DFT results

We ran GGA-PBEsol on Pb4CdSTe4(11-20) (R-3m, no. 166) (4.4 Å thick film) and found that its E_vac − E_VBM is 4.9 eV.
We ran HSE06 on HgZn2SSe2(100) (I-4m2, no. 119) (4.0 Å thick film) and found that its E_vac − E_VBM is 5.9 eV.
We ran LDA on a nanosheet of AgSeO3 (P-1, no. 2) (1L) and found that its E_vac − E_VBM is 6.9 eV.
When the (11-20) surface of LiSrP (P63/mmc) (10.9 Å film) is calculated with AM05, the E_vac − E_VBM is 2.9 eV.
We ran r2SCAN+D4 on a sheet of InGaSSe (Cm) (1 layer) (remark: doubtful) and found that its E_vac − E_VBM is 5.7 eV.
When the (11-20) face of lead tin telluride (PbSnTe2) (R-3m, no. 166) (11.2 Å thick film) is calculated with HSE06, the E_vac − E_VBM is 4.6 eV.
We ran PBEsol+D3(BJ) on the (110) face of potassium oxide (KO) (Cmce, no. 64) (9.6 Å thick film) and found that its E_vac − E_VBM is 2.2 eV.
When the (010) surface of KNaTl2O2 (Cm) (7.1 Å film) is calculated with r²SCAN, the E_vac − E_VBM is 4.0 eV.